Q: What does r²SCAN give for ordered BaAl1.5In0.5O4 (P3) (remark: doubtful)?
A: The hole mass (harmonic mean over directions) is 2.985 m_e.

Q: What does vdW-DF2 give for ordered Mg0.25Cd0.25Zn0.5O (Pmm2) (remark: doubtful)?
A: The hole mass (harmonic mean over directions) is 1.629 m_e.

Task: estimate the r²SCAN result for Br6 Pd1 Sr1 (R-3) (remark: doubtful: two programs disagree under PBEsol).
Answer: hole mass (harmonic mean over directions) 3.890 m_e

Task: estimate the PBEsol result for ordered In0.2Al0.8Sb (I-4).
Answer: hole mass (harmonic mean over directions) 0.149 m_e, shear modulus (Hill average) 27.22 GPa, Young's modulus (Hill average) 69.43 GPa, elastic constant C11 82.26 GPa and elastic constant C12 33.09 GPa

Q: What does WC give for Cl6 Cs2 Ge1 Mg1 (Fm-3m)?
A: The hole mass (harmonic mean over directions) is 1.308 m_e.

Task: estimate the HSE06+D3(BJ) result for Br1 F3 I4 (Imm2).
Answer: hole mass (harmonic mean over directions) 1.189 m_e, shear modulus (Hill average) 4.56 GPa, Young's modulus (Hill average) 11.78 GPa, highest zone-centre vibration of the computed cell 461.2 cm⁻¹, energy of mixing from IBr and IF in the Cmcm structure -10.49 meV/atom and Poisson's ratio (Hill average) 0.291

Task: estimate the WC result for Br2 Cd1 Cl1 Na1 (P21/m) (remark: doubtful).
Answer: hole mass (harmonic mean over directions) 1.064 m_e

Task: estimate the WC result for Cs1 I4 K1 Pd1 (Pmmm) (remark: doubtful).
Answer: hole mass (harmonic mean over directions) 0.912 m_e

Task: estimate the r2SCAN+D3(BJ) result for Au3 O6 Sc1 Y2 (C2/m) (remark: doubtful).
Answer: hole mass (harmonic mean over directions) 0.516 m_e

Q: What does r²SCAN give for Li1 S1 Sc1 Se1 (P3m1)?
A: The hole mass (harmonic mean over directions) is 0.443 m_e, the shear modulus (Hill average) is 17.47 GPa, the Young's modulus (Hill average) is 47.10 GPa, the elastic constant C11 is 108.8 GPa and the elastic constant C12 is 31.60 GPa.

Task: estimate the LDA result for CaPbMo2O8 (I-4).
Answer: hole mass (harmonic mean over directions) 1.655 m_e and energy of mixing from PbMoO4 and CaMoO4 in the I41/a structure 8.304 meV/atom

Task: estimate the PBEsol result for Sc2SbAsO6 (R3m).
Answer: hole mass (harmonic mean over directions) 1.771 m_e, shear modulus (Hill average) 32.06 GPa, Young's modulus (Hill average) 85.80 GPa, elastic constant C11 179.5 GPa and elastic constant C12 101.4 GPa

Q: What does LDA give for Au1 Br1 Rb2 (R-3m) (remark: doubtful)?
A: The hole mass (harmonic mean over directions) is 3.353 m_e.

Task: estimate the r²SCAN result for Li2Ta3Nb3O16 (C2).
Answer: hole mass (harmonic mean over directions) 1.883 m_e, highest zone-centre vibration of the computed cell 903.8 cm⁻¹ and energy of mixing from LiTa3O8 and LiNb3O8 in the C2/c structure 0.600 meV/atom

Task: estimate the MS0 result for ordered Mg0.4Cd0.2Zn0.4S (R3m).
Answer: hole mass (harmonic mean over directions) 0.659 m_e

Q: What does r2SCAN+rVV10 give for La3H2FCl6 (Cm) (remark: doubtful)?
A: The hole mass (harmonic mean over directions) is 4.478 m_e.

Q: What does vdW-DF give for As1 Br2 Cd2 S4 Sb1 (Cm)?
A: The hole mass (harmonic mean over directions) is 1.052 m_e.

Q: What does r2SCAN-L give for ordered Mg0.5Cd0.5S0.25Te0.75 (Pmm2)?
A: The hole mass (harmonic mean over directions) is 0.626 m_e.

Task: estimate the rVV10 result for O2 S1 Sb2 (P21/m).
Answer: hole mass (harmonic mean over directions) 3.812 m_e

Q: What does r²SCAN give for Ag1 Cl6 Na1 Sn2 (R3)?
A: The hole mass (harmonic mean over directions) is 5.926 m_e.

Q: What does AM05 give for Cs2 H6 Sn1 (Fm-3m)?
A: The hole mass (harmonic mean over directions) is 1.329 m_e.

Task: estimate the r²SCAN result for Ag1 Bi1 Cl6 Rb2 (Fm-3m).
Answer: hole mass (harmonic mean over directions) 0.420 m_e

Q: What does SCAN give for CdBe5S4Te2 (P3m1)?
A: The hole mass (harmonic mean over directions) is 0.355 m_e.

Q: What does GLLB-SC give for ordered Ba0.5Sr1.5TeBr2 (Pm)?
A: The hole mass (harmonic mean over directions) is 0.886 m_e.